First-principles data

We ran PET-OMat-S (machine-learned potential) on Sn2Si8GeC in Cm and found that its bulk modulus B is 80 GPa.
When ThCr2Si2-type LaNi<sub>2</sub>As<sub>2</sub> (-1.5% (001) biaxial strain) is calculated with PBEsol (remark: without LO-TO splitting), the top zone-centre optical mode is 254 cm⁻¹.